Ge$_4$SeS$_3$ (Pm) by r²SCAN+rVV10 -> field gradient Vzz (Se) -4.10 ×10²¹ V/m², field gradient's asymmetry (Se) 0.10
Al$_2$ZnIr$_2$CoZr$_3$ (Amm2) by r2SCAN meta-GGA -> field gradient Vzz (Co) 9.83 ×10²¹ V/m², field gradient's asymmetry (Co) 0.03, quadrupole coupling size (Co) 99.9 MHz, highest NQR line (Co) 21.4 MHz, field gradient Vzz (Zn) 1.59 ×10²¹ V/m², field gradient's asymmetry (Zn) 0.54
Sc-Pt-Al compound ScPt$_2$Al$_2$ (P2$_1$/m) by r2SCAN meta-GGA -> field gradient Vzz (Sc) 7.04 ×10²¹ V/m², field gradient's asymmetry (Sc) 0.04, quadrupole coupling size (Sc) 37.4 MHz, highest NQR line (Sc) 8.02 MHz
Hf-Co-Ga compound Hf$_2$Co$_2$Ga (Immm) by r2SCAN meta-GGA -> field gradient Vzz (Hf) 6.71 ×10²¹ V/m², field gradient's asymmetry (Hf) 0.79, quadrupole coupling size (Hf) 546 MHz, highest NQR line (Hf) 109 MHz, field gradient Vzz (Co) 2.53 ×10²¹ V/m², field gradient's asymmetry (Co) 0.63